r²SCAN run on Tl2InGaTe4 (space group P4/nbm), temperature: 600, carriers: electrons, doping: 19 finished: AMSET electron mobility along the second-best axis at 600 K = 26 cm2/V·s, fraction of electron scattering due to polar phonons in the pure crystal at 600 K = 98 %, 1/τ_POP (electrons, pure crystal, 600 K) = 180.6 per ps, electron mobility at n = 10¹⁹ cm⁻³ and 600 K (AMSET) = 29 cm2/V·s, electron conductivity σ_n at 600 K (10¹⁹ electrons/cm³, AMSET) = 46 S/cm, peak n-type thermoelectric power factor S²σ at 600 K along the most favorable axis, from AMSET = 21.2 μW/(cm K²)
r²SCAN run on Au3AsS3 (space group R3c), temperature: 600, carriers: electrons, doping: 19 finished: AMSET electron mobility along the second-best axis at 600 K = 97 cm2/V·s, fraction of electron scattering due to polar phonons in the pure crystal at 600 K = 80 %, 1/τ_POP (electrons, pure crystal, 600 K) = 29.6 per ps, electron mobility at n = 10¹⁹ cm⁻³ and 600 K (AMSET) = 65 cm2/V·s, electron conductivity σ_n at 600 K (10¹⁹ electrons/cm³, AMSET) = 104 S/cm, peak n-type thermoelectric power factor S²σ at 600 K along the most favorable axis, from AMSET = 52.8 μW/(cm K²)
r²SCAN run on antimony telluride (Sb2Te3) (space group Pnma), temperature: 600, carriers: electrons, doping: 19 finished: AMSET electron mobility along the second-best axis at 600 K = 58 cm2/V·s, fraction of electron scattering due to polar phonons in the pure crystal at 600 K = 91 %, 1/τ_POP (electrons, pure crystal, 600 K) = 75.6 per ps, electron mobility at n = 10¹⁹ cm⁻³ and 600 K (AMSET) = 59 cm2/V·s, electron conductivity σ_n at 600 K (10¹⁹ electrons/cm³, AMSET) = 97 S/cm, electron DP constant = 2.3 eV
r²SCAN run on Sb2TeSe2 (space group Pnma), temperature: 600, carriers: electrons, doping: 19 finished: AMSET electron mobility along the second-best axis at 600 K = 14 cm2/V·s, fraction of electron scattering due to polar phonons in the pure crystal at 600 K = 90 %, 1/τ_POP (electrons, pure crystal, 600 K) = 202.3 per ps, electron mobility at n = 10¹⁹ cm⁻³ and 600 K (AMSET) = 14 cm2/V·s, electron conductivity σ_n at 600 K (10¹⁹ electrons/cm³, AMSET) = 23 S/cm, peak n-type thermoelectric power factor S²σ at 600 K along the most favorable axis, from AMSET = 20.8 μW/(cm K²)